{"compound": "amorphous In2O3", "system": "In atom (bonded to 5 O; 2.10 Å from the defect) at an O vacancy (charge +2; the missing O was bonded to 3 In; nearest metals In at 2.0 Å, In at 2.1 Å, In at 2.2 Å, In at 3.4 Å and In at 3.6 Å)", "method": "HSE06 on r2SCAN geometries", "remark": "such values missed their lab check, which had only other elements; a learned potential made the glass", "quadrupole coupling C_Q of ¹¹⁵In [MHz]": -188}
{"compound": "amorphous In-Ga mixed oxide with a molar In-to-Ga ratio of 3:1", "system": "In atom (neighbours O at 2.03, 2.10, 2.10, 2.20 and 2.34 Å; nearest metal Ga at 3.19 Å; 2.36 Å from the defect) at an O vacancy (charge +2; the missing O was bonded to 2 In and 2 Ga; nearest metals Ga at 2.2 Å, Ga at 2.3 Å, In at 2.3 Å, In at 2.4 Å and Ga at 3.6 Å)", "method": "HSE06 on r2SCAN geometries", "remark": "such values missed their lab check, which had only other elements; a learned potential made the glass", "quadrupole coupling C_Q of ¹¹⁵In [MHz]": -270, "field-gradient asymmetry η": 0.65}
{"compound": "amorphous In-Ga-Zn oxide (In:Ga:Zn = 3:1:1)", "system": "In atom (bonded to 5 O; 2.64 Å from the defect) at interstitial H (charge +1; as a hydroxyl; nearest metals Ga at 2.4 Å, In at 2.6 Å, In at 2.7 Å, Zn at 2.8 Å and In at 3.0 Å)", "method": "LAK on r2SCAN geometries", "remark": "such values missed their lab check, which had only other elements; a learned potential made the glass", "quadrupole coupling C_Q of ¹¹⁵In [MHz]": 271}
{"compound": "amorphous In-Zn mixed oxide with a molar In-to-Zn ratio of 2:1", "system": "In atom (bonded to 6 O; 3.79 Å from the defect) at an O vacancy (charge 0; the missing O was bonded to 3 In; nearest metals In at 1.7 Å, In at 2.1 Å, In at 3.4 Å, In at 3.6 Å and In at 3.8 Å)", "method": "HSE06 on r2SCAN geometries", "remark": "such values missed their lab check, which had only other elements; a learned potential made the glass; it may ionize in a larger cell; the sign means little, as η is near 1", "quadrupole coupling C_Q of ¹¹⁵In [MHz]": -128}
{"compound": "amorphous In-Zn mixed oxide with a molar In-to-Zn ratio of 1:2", "system": "In atom (bonded to 5 O at 2.08 to 2.30 Å), sample 4, generated by quenching, no defect introduced", "method": "HSE06 on r2SCAN geometries", "remark": "such values missed their lab check, which had only other elements; a learned potential made the glass", "quadrupole coupling C_Q of ¹¹⁵In [MHz]": -158}
{"compound": "amorphous In-Zn mixed oxide with a molar In-to-Zn ratio of 5:1", "system": "In atom (bonded to 6 O; 2.57 Å from the defect) at an O vacancy (charge +2; the missing O was bonded to 4 In; nearest metals In at 2.4 Å, In at 2.4 Å, In at 2.5 Å, In at 2.6 Å and Zn at 3.7 Å)", "method": "HSE06 on r2SCAN geometries", "remark": "such values missed their lab check, which had only other elements; a learned potential made the glass", "quadrupole coupling C_Q of ¹¹⁵In [MHz]": -166}
{"compound": "a-InGaZnO (In:Ga:Zn = 2:1:2)", "system": "In atom (bonded to 5 O; to 4 O without the defect; 3.21 Å from the defect) at an O vacancy (charge +2; the missing O was bonded to 3 In and 1 Zn; nearest metals Zn at 2.0 Å, In at 2.2 Å, In at 2.6 Å, Zn at 2.8 Å and In at 3.2 Å)", "method": "HSE06 on r2SCAN geometries", "remark": "such values missed their lab check, which had only other elements; a learned potential made the glass", "quadrupole coupling C_Q of ¹¹⁵In [MHz]": -215}
{"compound": "amorphous In-Ga oxide (In:Ga = 1:1)", "system": "In atom (bonded to 4 O; to 5 O without the defect; 2.38 Å from the defect) at an O vacancy (charge +2; the missing O was bonded to 3 In and 1 Ga; nearest metals In at 2.4 Å, In at 2.4 Å, Ga at 2.5 Å, In at 2.6 Å and Ga at 3.1 Å)", "method": "r2SCAN", "remark": "such values missed their lab check, which had only other elements; a learned potential made the glass; includes a lasting rearrangement of the glass", "quadrupole coupling C_Q of ¹¹⁵In [MHz]": 267, "field-gradient asymmetry η": 0.64}
{"compound": "a-InGaZnO (In:Ga:Zn = 2:3:1)", "system": "In atom (bonded to 6 O; 2.69 Å from the defect) at interstitial H (charge -1; as a hydroxyl; nearest metals Ga at 2.3 Å, In at 2.7 Å, In at 2.8 Å, In at 3.1 Å and Ga at 3.2 Å)", "method": "LAK on r2SCAN geometries", "remark": "such values missed their lab check, which had only other elements; a learned potential made the glass; it may ionize in a larger cell; metals trap two of the electrons, and in HSE06 such forms are almost never as stable as charge +1", "quadrupole coupling C_Q of ¹¹⁵In [MHz]": -184}
{"compound": "amorphous In-Ga mixed oxide with a molar In-to-Ga ratio of 2:1", "system": "In atom (bonded to 6 O at 2.11 to 2.46 Å), sample 4, generated by quenching, no defect introduced", "method": "HSE06 on r2SCAN geometries", "remark": "such values missed their lab check, which had only other elements; a learned potential made the glass", "quadrupole coupling C_Q of ¹¹⁵In [MHz]": 268}
{"compound": "a-InGaZnO (In:Ga:Zn = 3:2:1)", "system": "In atom (bonded to 6 O at 2.06 to 2.51 Å), sample 6, generated by quenching, no defect introduced", "method": "r2SCAN", "remark": "such values missed their lab check, which had only other elements; a learned potential made the glass", "quadrupole coupling C_Q of ¹¹⁵In [MHz]": -166, "field-gradient asymmetry η": 0.49}
{"compound": "amorphous In-Ga-Zn oxide (In:Ga:Zn = 10:1:1)", "system": "In atom (with a share of the trapped electrons; neighbours O at 2.16, 2.22, 2.26 and 2.28 Å; nearest metal In at 2.87 Å; 1.91 Å from the defect) at an O vacancy with one H 2.3 Å away (charge -1; as H on metal; the missing O was bonded to 3 In; the metals nearest to the vacant site are In at 1.5 Å, In at 1.9 Å, In at 2.3 Å, In at 3.1 Å and In at 3.5 Å)", "method": "HSE06 on r2SCAN geometries", "remark": "such values missed their lab check, which had only other elements; a learned potential made the glass; it may ionize in a larger cell; metals trap two of the electrons, and in HSE06 such forms are almost never as stable as charge +1; the sign means little, as η is near 1", "quadrupole coupling C_Q of ¹¹⁵In [MHz]": 337, "field-gradient asymmetry η": 0.90}
{"compound": "amorphous In-Zn oxide (In:Zn = 1:1)", "system": "In atom (bonded to 5 O and 1 H; to 6 O without the defect; 2.01 Å from the defect) at an O vacancy holding two H (charge +2; as one H on metal and a hydroxyl; the missing O was bonded to 2 In and 2 Zn; nearest metals Zn at 1.9 Å, In at 2.1 Å, Zn at 2.6 Å, In at 3.0 Å and In at 3.6 Å)", "method": "r2SCAN", "remark": "such values missed their lab check, which had only other elements; a learned potential made the glass", "quadrupole coupling C_Q of ¹¹⁵In [MHz]": -150, "field-gradient asymmetry η": 0.81}
{"compound": "amorphous In-Ga oxide (In:Ga = 1:2)", "system": "In atom (bonded to 6 O; 3.87 Å from the defect) at an O vacancy (charge +2; the missing O was bonded to 3 In and 1 Ga; nearest metals Ga at 2.3 Å, In at 2.3 Å, In at 2.4 Å, In at 2.7 Å and Ga at 2.9 Å)", "method": "LAK on r2SCAN geometries", "remark": "such values missed their lab check, which had only other elements; a learned potential made the glass", "quadrupole coupling C_Q of ¹¹⁵In [MHz]": -210}
{"compound": "amorphous In-Zn mixed oxide with a molar In-to-Zn ratio of 1:3", "system": "In atom (bonded to 6 O; 3.77 Å from the defect) at an O vacancy with one H 3.7 Å away (charge -1; as H on metal; the missing O was bonded to 4 Zn; the metals nearest to the vacant site are Zn at 1.3 Å, Zn at 1.7 Å, Zn at 1.7 Å, Zn at 2.8 Å and In at 3.3 Å)", "method": "HSE06 on r2SCAN geometries", "remark": "such values missed their lab check, which had only other elements; a learned potential made the glass; it may ionize in a larger cell; metals trap two of the electrons, and in HSE06 such forms are almost never as stable as charge +1; includes a lasting rearrangement of the glass", "quadrupole coupling C_Q of ¹¹⁵In [MHz]": -132}
{"compound": "a-InGaZnO (In:Ga:Zn = 4:1:1)", "system": "In atom (bonded to 4 O and 1 H; to 5 O without the defect; 2.02 Å from the defect) at an O vacancy holding one H (charge -1; as H on metal; the missing O was bonded to 3 In; nearest metals In at 2.0 Å, In at 2.1 Å, In at 2.3 Å, In at 3.1 Å and In at 3.3 Å)", "method": "LAK on r2SCAN geometries", "remark": "such values missed their lab check, which had only other elements; a learned potential made the glass; metals trap two of the electrons, and in HSE06 such forms are almost never as stable as charge +1; includes a lasting rearrangement of the glass", "quadrupole coupling C_Q of ¹¹⁵In [MHz]": 289}
{"compound": "a-InGaZnO (In:Ga:Zn = 3:1:2)", "system": "In atom (bonded to 6 O; to 5 O without the defect; 3.75 Å from the defect) at an O vacancy (charge 0; the missing O was bonded to 4 In; nearest metals In at 2.0 Å, In at 2.1 Å, In at 2.2 Å, In at 2.6 Å and Ga at 3.5 Å)", "method": "HSE06 on r2SCAN geometries", "remark": "such values missed their lab check, which had only other elements; a learned potential made the glass; includes a lasting rearrangement of the glass", "quadrupole coupling C_Q of ¹¹⁵In [MHz]": -213}
{"compound": "a-InGaZnO (In:Ga:Zn = 5:1:3)", "system": "In atom (bonded to 5 O; to 6 O without the defect; 2.47 Å from the defect) at an O vacancy (charge +2; the missing O was bonded to 3 In and 1 Zn; nearest metals Zn at 2.1 Å, In at 2.5 Å, In at 2.6 Å, In at 2.8 Å and Zn at 3.1 Å)", "method": "LAK on r2SCAN geometries", "remark": "such values missed their lab check, which had only other elements; a learned potential made the glass; includes a lasting rearrangement of the glass", "quadrupole coupling C_Q of ¹¹⁵In [MHz]": -217}